[DFT-PBEsol] TiNbMoAl in P4mm: atomic volume = 16.0 Å3/atom
[DFT (r2SCAN)] Hf2TiPd2Ni2As4 in Pm: atomic volume = 16.4 Å3/atom
[DFT-PBEsol] Ta3NbV2N3 in P1: atomic volume = 12.2 Å3/atom
[SCAN] MgCd3Te4 in P-43m: atomic volume = 34.3 Å3/atom
[DFT (r2SCAN)] K2Rb2CdP2 in R3m: atomic volume = 38.5 Å3/atom
[DFT-PBEsol] Fe2CoPt in I-4m2: atomic volume = 12.2 Å3/atom
[HSE06+D3] TiBr2 (titanium dibromide) in Cm: atomic volume = 22.7 Å3/atom
[PET-OMat-S (machine-learned potential)] Hf8Al3GaN4 in R-3m: atomic volume = 15.8 Å3/atom
[DFT (r2SCAN)] CaCo4As2 in P4_2/mnm: atomic volume = 14.3 Å3/atom
[SCAN+rVV10] ordered MgS0.5Te0.5 in I-42d: atomic volume = 27.3 Å3/atom
[DFT (r2SCAN)] TiIrCoGe in I-4m2: atomic volume = 13.3 Å3/atom
[DFT (r2SCAN)] ordered ZnS0.75Te0.25 in Cm: atomic volume = 21.7 Å3/atom
[rev-vdW-DF2] NpO2F2 in R-3m: atomic volume = 15.4 Å3/atom
[DFT-PBEsol] Na2Li2IrO4 in C2/m: atomic volume = 11.2 Å3/atom
[PET-OMat-S (machine-learned potential)] K2In3 in I4/mmm: atomic volume = 38.2 Å3/atom
[PET-OMAD-S (machine-learned potential)] Ba8Ir4Al3Ga in R3m: atomic volume = 36.8 Å3/atom
[Stillinger-Weber (force field)] Hg3Zn3Se4Te2 in Cm: atomic volume = 27.2 Å3/atom
[DFT-PBEsol] Zn4InGaMg2 in P-1 (remark: doubtful: it relaxed to a cell whose proportions differ from the given one's by over 8%): atomic volume = 17.6 Å3/atom
[r²SCAN+D3(BJ)] ordered MoSe1.6Te0.4 in Cm: atomic volume = 21.6 Å3/atom
[PET-MAD-S 1.6+D3(BJ) (machine-learned potential)] In2Sb2SeS in Pm: atomic volume = 31.4 Å3/atom
[DFT-PBEsol] TiAg5 in P4/mmm: atomic volume = 16.5 Å3/atom
[DFT-PBEsol] Tl6SePo2 in C2/m: atomic volume = 35.2 Å3/atom
[DFT (r2SCAN)] MgInAl in P4/nmm: atomic volume = 20.9 Å3/atom
[DFT (r2SCAN)] Nb2NiS4 in P-1: atomic volume = 16.5 Å3/atom